Simulation summary

| Crystal | Space group | Functional | Remark | Mixing enthalpy with respect to P4/mmm NiFe and P4/mmm NiMn [meV per atom] |
|---|---|---|---|---|
| Ni4MnFe3 | I4/mmm | mBEEF | doubtful: it includes the strain energy of another functional's geometry | 72.23 |
| Ni2MnFe | P4/mmm | DFT-PBEsol | doubtful: the cell and its end members may not have kept one structure | 19.90 |